crystal  space group  method  remark  ΔH_mix relative to NpOSe (P4/nmm) and ThOSe (P4/nmm) [meV atom⁻¹]
ThNp3O4Se4  I4mm  r2SCAN meta-GGA  doubtful: it includes the strain energy of another functional's geometry  17.51